Calculated properties

Q: What does r2SCANh give for wurtzite cadmium sulfide?
A: The high-frequency dielectric constant is 5.13.
Experiment gives it an electronic permittivity of 5.32.

Q: What does LDA give for h-yttrium indium oxide?
A: The high-frequency dielectric constant is 4.45.

Q: What does r2SCAN+rVV10 give for trigonal selenium?
A: The high-frequency dielectric constant is 10.8.
In the lab, it shows an electronic permittivity of 13.3 (along c, 298 K, crystalline).

Q: What does revPBE+D3 give for boron carbide (B$_4$C) (space group #8)?
A: The high-frequency dielectric constant is 7.07.